First-principles data

crystal	symmetry	system	method	result
MoNbTe₄	P6̄m2, hexagonal	+3.6% (0001) biaxial strain	rev-vdW-DF2	average volume per atom 27.3 Å³/atom
Pt₂Pd₃Ge₂Sn₃	P3m1, trigonal	at 6 GPa	DFT (LDA)	D(E) averaged from about 0.2 eV below to about 0.2 eV above E_F 0.434 states/eV per atom
AlGaO₃	R32, rhombohedral	-	DFT-PBE	crystallographic density D_x 5.101 g cm⁻³; average nearest-neighbor distance 1.914 Å; length of lattice vector a 4.941 Å; length of lattice vector c 13.37 Å; mean Ga-site bond distance (CN = 6) 2.023 Å
ordered Cs₀.₅Na₀.₅Cd₄Bi₃	Pmmm, orthorhombic	-	MACE-MPA-0 (machine-learned potential)	ΔH_f -0.09 eV per atom